Calculated properties

## F/AlN(0001) at θ = 0.75 F per surface Al, surface Al atom (bonded to 3 N and F; 1.8 Å below the adsorbate-free surface's top heavy atom) beside intact adsorbed ZrCl4, adsorbate coverage of 1.00 per nm²
PBEsol ΔSCF on r2SCAN+rVV10 geometries results
remark: its lab check passed, but had no case like this; the slab has an unscreened polarization field; the slab's own field lowers the top's lines by roughly 0.55 eV against the substrate's; a bond of the surface opens
Al 2p3/2 relative binding energy (substrate line set to zero): 0.78 eV

## chlorinated α-Al$_{2}$O$_{3}$(0001), with 5.1 terminal Cl and 5.1 bridging OH per nm², Al atom (in C4H10AlO; bonded to O and C, and to 3 O of the surface) of the adsorbed product of the step O-H* + AlMe2(OiPr) → O-AlMe(OiPr)* + CH4, adsorbate coverage of 0.73 per nm²
HSE06 ΔSCF on r2SCAN+rVV10 geometries results
remark: its lab check passed, but had no case like this; the product may have lower forms
Al 2p3/2 relative binding energy (substrate line set to zero): -0.10 eV